{"compound": "sphalerite-type Ga₀.₇₅Sc₀.₂₅N in which compensating vacancies account for 4.17% of the cation positions and 4.17% of the N positions", "system": "zero stress, one Ga₃₄Sc₁₂N₄₆ special quasirandom structure (SQS)", "method": "r2SCAN+rVV10", "cell volume per cation [Å³]": 24.27}
{"compound": "antipolar orthorhombic (Pbca) ZrO2", "system": "clamped to the polar phase's (001) plane at -1% biaxial strain, in its own lowest orientation", "method": "r2SCAN+rVV10", "cell volume per cation [Å³]": 33.38, "average in-plane stress (positive = tensile, negative = compressive) [GPa]": -3.1}